Calculated properties

r²SCAN predicts that the Σ5 (310)[001] symmetric tilt grain boundary in rock-salt ZrN has a largest cavity radius, center to nearest nucleus of 2.25 Å.

HSE06 on r²SCAN geometries gives an O atom (bonded to 1 In and 2 Ga at 1.83 to 2.13 Å) in a-InGaZnO (In:Ga:Zn = 2:1:1) (melt-quench model no. 3, without defects) (remark: such values missed their lab check; a learned potential made the glass) a ¹⁷O quadrupolar coupling constant C_Q of 5.73 MHz.

r²SCAN predicts that interstitial O in monoclinic ZrO2 (space group P21/c) (charge -2) (remark: such values missed their lab check) has an O 1s binding energy shift relative to defect-free bulk in the initial-state approximation (single atom 0.0 Å from the defect centre) of -1.15 eV, an initial-state O 1s ΔBE referenced to the defect-free host (1 atom, distance to defect center 2.4 Å, algebraic minimum over 2 nonequivalent sites at that distance) of -0.73 eV, an initial-state O 1s core-level shift (CLS, binding-energy scale) from pristine bulk for one atom in the shell 2.4 Å from the defect center, higher in value of the shell's 2 site classes of -0.56 eV, an O 1s binding energy shift relative to defect-free bulk in the initial-state approximation (single atom 2.5 Å from the defect centre) of -0.51 eV, an initial-state O 1s ΔBE referenced to the defect-free host (1 atom, distance to defect center 2.6 Å, algebraic minimum over 2 nonequivalent sites at that distance) of -0.54 eV and an initial-state O 1s core-level shift (CLS, binding-energy scale) from pristine bulk for one atom in the shell 2.6 Å from the defect center, higher in value of the shell's 2 site classes of -0.37 eV.

ωB97M-V/SMD//B3LYP-D4 with 12 explicit outer waters predicts that aqueous [NbOF(OH)2(H2O)2] (octahedral, singlet) has a total intrinsic atomic orbital (IAO) charge on the outer waters of 0.19 e.

HSE06 on r²SCAN+rVV10 geometries gives 180° domain wall on (010) in ferroelectric orthorhombic Pca2_1 Hf<sub>0.5</sub>Zr<sub>0.5</sub>O<sub>2</sub> with Sr substituted for Hf at the wall (tetragonal pattern preserved, polar layers aligned, layered cation ordering alternating along c, charge state -2, defect at (0, 0, 0) in the nonpolar parent cell, one defect per 53 Å² of wall area, wall motion with O remaining inside its cation tetrahedron) (remark: not checked against measurements) a barrier to domain-wall motion in the defect-free reference, same wall area of 0.145 eV.

PW6B95-D3(BJ)//ωB97X-D3(BJ) predicts that the gas-phase reaction HfI4 + Si(NH2)(OSiH3)3 → Hf(NH2)I3 + SiI(OSiH3)3 (second reactant: a molecular model of an amino group on oxide; surface modeled: silicon oxynitride) (remark: not checked against measurements; the pair has a much lower bound form, so the molecule may stay on the site instead) has a 298 K reaction enthalpy of 53.6 kJ mol⁻¹.

rev-vdW-DF2 gives the surface reaction CH<sub>2</sub>C(O)O(ads) + O(ads) → CHC(O)O(ads) + OH(ads) on Rh(211) (remark: not checked against measurements) a reaction energy E<sub>rxn</sub>, non-interacting separate adsorbates of -0.07 eV.

r²SCAN predicts that an O atom (bonded to 1 Ga and 2 Zn at 1.85 to 2.07 Å) in amorphous InGaZnO<sub>4</sub> generated with a cooling rate of 3 K/ps (melt-quench model no. 5, without defects) (remark: such values missed their lab check; a learned potential made the glass) has a ¹⁷O quadrupolar coupling constant C_Q of 4.73 MHz and an EFG asymmetry parameter η of 0.33.

ωB97X-D3(BJ) gives gaseous RuEt(CO) (name: carbonyl(ethyl)ruthenium) a shortest distance from the central ruthenium atom to a ligand carbon atom of 1.825 Å, a longest centre–ligand distance r<sub>max</sub>(Ru–C) of 2.004 Å and a ∠C–Ru–C of 100 deg.

transition-state theory on optB88-vdW//r²SCAN+rVV10 predicts that the reaction NH2* + BuNH2 → C4H10N* + NH3 (BuNH2 = butylamine) on a-Si<sub>3</sub>N<sub>4</sub> with 4.3 NH<sub>2</sub>/nm² and 4.3 NH/nm² (1.16 nm² supercell, gas pressure 10 Pa) (remark: r2SCAN+rVV10 missed its lab check on sticking probabilities; a higher saddle may lie on the way; its edge-sharing tetrahedra may be unusually reactive; one patch of a glass that a learned potential made; the slab has a lower form; with estimated vibrations) has a base-10 logarithm of the per-site net rate in s⁻¹ at 150 °C, assuming no competing reactions of -11.1, a base-10 logarithm of the per-site net rate in s⁻¹ at 250 °C, assuming no competing reactions of -9.2, a base-10 logarithm of the per-site net rate in s⁻¹ at 350 °C, assuming no competing reactions of -7.9 and a base-10 logarithm of the per-site net rate in s⁻¹ at 450 °C, assuming no competing reactions of -6.9.

r²SCAN+rVV10 gives the reaction O-H* + Si2Cl6 → O-SiCl3* + SiHCl3 (first ligand exchange; SiCl3 = trichlorosilyl) on hydroxylated α-cristobalite SiO<sub>2</sub>(101) (single silanols, 4.9 OH/nm²) (cell area 1.63 nm²) a top of the slab's occupied states referenced to vacuum before the step of -8.31 eV, a vacuum-referenced LUMO level of the slab prior to the reaction of -1.59 eV, a Δμ<sub>z</sub> per cell at the TS relative to the surface before reaction (z along the outward normal) of -0.37 e Å and a net Hirshfeld charge on the reacting O centre at the saddle point of -0.17 e.

ωB97M-V//r²SCAN+rVV10 gives the etch step (*Si)SiCl3 → *SiCl + SiCl2(g) (SiCl2 leaving) on Si(111) with every top Si atom bearing a single H (1.15 nm² supercell) (remark: r2SCAN+rVV10 missed its lab check on desorption) an energy change of reaction through to fully separated products of 1.80 eV and a desorption energy of the gaseous reaction product of 0.30 eV.